According to r²SCAN+rVV10, a substitutional B impurity at the S site in CdI2-type hafnium disulfide has a Bader charge of the B atom (defect charge +5) of 1.69 e, a Bader charge of the B atom (defect charge +3) of 0.87 e, a Bader charge of the B atom (defect charge +1) of -0.16 e, a Bader charge of the B atom (defect charge -2) of -1.29 e and a Bader charge of the B atom (defect charge -3) of -1.42 e.